Calculated properties

polar Pca2₁ phase of ZrO2 with 3.12 cat.% Ba and 6.25 cat.% Nb, stress-free cell, one SQS of composition Zr29Nb2BaO64, uniform +P to -P reversal, polar ↔ spacer layers / r2SCAN+rVV10 / mean anion displacement relative to the cations 0.579 angstrom / effective anion charge averaged over the switching path -1.97 e
amorphous SiO2 with 4.1 F per nm², surface O atom (bonded to 2 Si, and to Hf of the adsorbate; 0.5 Å below the adsorbate-free surface's top heavy atom) beside intact adsorbed Hf(NEt2)4, coverage 0.69 per nm² / HSE06 ΔSCF on r2SCAN+rVV10 geometries (remark: its lab check passed, but had no case like this; one small patch, and a learned potential made the glass; the surface is metastable, as it has a lower form) / O 1s binding energy (referenced to the vacuum level of the adsorbate-free surface, calibrated to one measured line) 538.01 eV / O 1s relative binding energy (substrate line set to zero) -0.79 eV
amorphous oxide with a metal composition of In:Ga:Zn = 1:2:1, O atom (bonded to 2 In and 2 Ga; 3.77 Å from the defect) at interstitial H (charge -1; as H on metal; nearest metals Ga at 1.6 Å, Ga at 1.8 Å, Ga at 2.8 Å, In at 3.0 Å and Ga at 3.2 Å) / HSE06 on r2SCAN geometries (remark: such values missed their lab check; a learned potential made the glass; usually not the lowest form at this charge) / ¹⁷O NMR quadrupolar coupling parameter C_Q -2.11 MHz
short-circuited Mo(110)/Hf0.5Zr0.5O2(001)/Mo(110) capacitor with a polar Pca2_1 film, 8 cation planes thick, ordered alloy, bcc Mo strained to fit the film, abrupt single-domain model, polarization counted from cubic fluorite, with 1/6 O removed for each outermost cation at its top interface, polarized away from the top interface / r2SCAN+rVV10 (remark: not checked against measurements) / out-of-plane electric field E_film (negative if opposed to the polarization P) -0.7 MV/cm
α-MoO3(010) (initially bare) at a coverage of 3.1 HCl/nm², surface unit cell of 1.29 nm² / r2SCAN+rVV10 (remark: a rebuilt layer, which a real surface needn't reach; the slab may be too thin) / pre-modification mean Bader charge of surface Mo that becomes bonded to 1 added Cl 2.80 e / q_Mo from Bader analysis, averaged over surface Mo with 1 bonded added Cl, after modification 2.79 e / mean Mo–O back-bond length before modification, for back bonds that stay intact, surface Mo bonded to 1 of the added Cl 1.875 angstrom / avg. Mo-O back bond length, modified surface, intact bonds, surface Mo with 1 added Cl 1.845 angstrom
MgF2(110), ligand transfer F* + B(CH3)3 → CH3* + BF(CH3)2, which hands CH3 to a top Mg atom (originally bonded to 5 F), 1.58 nm² cell / rev-vdW-DF2//r2SCAN+rVV10 (remark: r2SCAN+rVV10 missed its lab check on barriers; a lower path may exist; the product has a lower form) / overall barrier including desorption (largest rise from any state to a later one) 2.93 eV
reaction AlCl3* → AlCl2* + Cl* on Al-terminated θ-CuAl2(001) precovered with 2.2 dmap per nm², 1.83 nm² cell, dmap: 1-dimethylamino-2-propoxide / harmonic transition-state theory on optB88-vdW//rev-vdW-DF2 (remark: the same calculation in rev-vdW-DF2 missed its lab check on clean surfaces' barriers; the layer rearranges into a higher form than its reference, and a lower one may exist; may be too fast, as any rise to the separated fragments isn't counted) / log10 of the reactive sticking probability at 300 °C, assuming no blocking by the layer 0.0
rock salt GaN with Li on 8.33% of the cation sites and Hf on 16.7% of the cation sites, stress-free, one quasi-random Ga36Hf8Li4N48 cell / DFT-PBEsol (remark: not checked against measurements) / a-axis lattice parameter 4.305 angstrom
non-crystalline In-Ga oxide of metal composition In:Ga = 2:1, Ga atom (neighbours O at 1.81, 1.89 and 1.90 Å; H at 1.61 Å; nearest metal In at 3.02 Å; 1.61 Å from the defect) at an O vacancy holding one H (charge 0; as H on metal; the missing O was bonded to 2 In and 2 Ga; nearest metals In at 1.8 Å, Ga at 2.1 Å, In at 2.5 Å, Ga at 2.9 Å and In at 3.0 Å) / LAK on r2SCAN geometries (remark: not checked against measurements; a learned potential made the glass; it may ionize in a larger cell; the isotropic part lacks core polarization; this form is never the stable one in HSE06) / isotropic hyperfine coupling a_iso of gallium-69 323 MHz / smallest-magnitude principal component of the ⁶⁹Ga HFC tensor 303 MHz / principal ⁶⁹Ga HFCC (middle in magnitude) 305 MHz / ⁶⁹Ga hyperfine tensor eigenvalue of greatest magnitude 361 MHz
wurtzite gallium nitride (P63mc, no. 186), pair made of a substitutional arsenic impurity at the nitrogen site and a substitutional iron impurity at the gallium site, ground-state configuration in each charge state / DFT-HSE06 (remark: not checked against measurements) / Ω_rel for q = -1 with EF at the valence-band maximum 18.7 Å3 / relaxation volume at charge -1, Fermi level at the bottom of the conduction band 12.6 Å3 / biaxial strain coefficient of the formation energy ((001) plane, tensile strain positive) in charge state -1, Fermi energy at the valence-band maximum -353 meV/% / strain derivative of the defect formation energy for uniaxial stress along [100] (tensile strain positive), charge state -1, EF at the VBM, minimum over defect orientations -127 meV/% / max ∂E_form/∂ε for [100] uniaxial stress, tension positive, maximum taken over orientations, charge state q = -1, εF = VBM -116 meV/%
polar orthorhombic hafnium oxide (Pca21, no. 29), pair made of a substitutional nitrogen impurity at the oxygen site and a substitutional nitrogen impurity at the oxygen site, charge +3, at a 3-fold site of O and a 4-fold site of O, C1 symmetry, local vibrational mode: the only one, mainly a stretch of N-N / RPBE at r2SCAN's lattice (remark: its lab check passed, but had no case like this) / harm. freq. 1844 cm-1
individual Cr atom on the (100) surface of Al / transition-state theory on RPBE with r2SCAN+rVV10's prefactor (remark: the same calculation in r2SCAN+rVV10 missed its lab check on barriers) / Γ_hop per path in the easiest direction at 25 °C 30 s⁻¹ / Γ_hop per path in the easiest direction at 100 °C 5300 s⁻¹ / Γ_hop per path in the easiest direction at 250 °C 1.9e+06 s⁻¹ / Γ_hop per path in the easiest direction at 400 °C 5e+07 s⁻¹